Computed values

Within DFT (r2SCAN), Ca3PdPt8 in R3m is found to have a states at the Fermi level of 0.42 per eV per atom.